Within r²SCAN+rVV10, an isolated Cu adatom on Ta(110) with 25% Ge in the top layer (remark: a lower site may have been missed; the clean slab's structure differs between functionals; the added element's arrangement is assumed) is found to have an energy change on exchange with a surface atom of -0.073 eV.

Within r²SCAN+rVV10, an individual Mo atom on the (111) surface of Au is found to have an energy change on exchange with a surface atom of -1.250 eV.

Within r²SCAN+rVV10, a single Ir adatom on Al(111) (remark: the adatom is metastable, as it's lower once it enters or rearranges the surface) is found to have an energy change on exchange with a surface atom of -1.824 eV.

Within r²SCAN+rVV10, an isolated Mo adatom on Mo(110) with 0.25 ML of Ge substituted into the surface layer (remark: the added element's arrangement is assumed) is found to have an energy change on exchange with a surface atom of -1.551 eV.

an isolated Ru adatom on Co(0001) with 25% Au in the top layer was studied in RPBE (remark: the added element's arrangement is assumed), where its energy change on exchange with a surface atom equals -1.004 eV.

a single Mo adatom on Cu(100) with In in a quarter of its top layer was studied in r²SCAN+rVV10 (remark: the adatom is metastable, as it's lower once it enters or rearranges the surface; the adatom is partly embedded, or the surface buckles under it; functionals disagree on its spin; the added element's arrangement is assumed), where its energy change on exchange with a surface atom equals -0.515 eV.

the Co monomer on a monolayer of Ni strained pseudomorphically to Ru(0001) was studied in DFT-PBEsol (remark: it's partly embedded in the top layer; the added element's arrangement is assumed), where its energy change on exchange with a surface atom equals -0.096 eV.

Within DFT-PBEsol, an individual Mo atom on the (100) surface of Pd (remark: the adatom is metastable, as it's lower once it enters or rearranges the surface; functionals disagree on its spin) is found to have an energy change on exchange with a surface atom of -1.331 eV.

Within r²SCAN+rVV10, an individual Pt atom on the (100) surface of Rh (remark: the program warned about an electronic state) is found to have an energy change on exchange with a surface atom of 0.057 eV.

a single Ir adatom on Ti(0001) under 3% of biaxial tension was studied in DFT-PBEsol, where its energy change on exchange with a surface atom equals -0.228 eV.

Within r²SCAN+rVV10, an isolated W adatom on W(110) with 0.25 ML of Sn substituted into the surface layer (remark: the added element's arrangement is assumed) is found to have an energy change on exchange with a surface atom of -2.580 eV.